Calculated properties

Calculations on an unsupported 8-cation-layer Hf0.5Zr0.5O2 (100) slab cleaved from the tetragonal P42/nmc phase (orientation given in the axes of a 3.6 × 3.6 × 5.2 Å cell, Hf planes alternating with Zr planes, 5 H2O per surface, in-plane cell area 37 Å²) with PBEsol on r2SCAN+rVV10 geometries (remark: the same calculation in r2SCAN+rVV10 missed its lab check; rough, as the bare film leaves this phase) yield a [E(slab + n H2O) − E(bare slab) − n E(H2O)]/n of -0.973 eV.
Calculations on a free-standing (110) film of 6 cation layers cut from tetragonal (P42/nmc) HfO2 (indexed on a 3.6 × 3.6 × 5.2 Å cell, with 2 × (O replaced by 2 F) on each face per 26 Å² cell) with LDA on r2SCAN+rVV10 geometries (remark: not checked against measurements; it may have no barrier to the lower form; the bare film was held to its symmetry; only metastable) yield an E_sub per substitution of 2 F for one O on the pristine slab, using HF and producing H2O (negative when energetically favoured) of -3.012 eV.
Calculations on a polar o-phase (Pca21) ZrO2 (001) film with 2 layers of metal ions and vacuum on both sides (polarization along c, 1 OH⁻ adsorbed on the positive surface and 1 H⁺ on the negative surface per 27 Å² cell) with PBEsol on r2SCAN+rVV10 geometries (remark: not checked against measurements; it may have no barrier to the lower form; rough, as the bare film leaves this phase; only metastable) yield a total-energy change per pair of compensating surface charges, relative to the bare film, with H2O consumed (negative if favored) of -0.750 eV.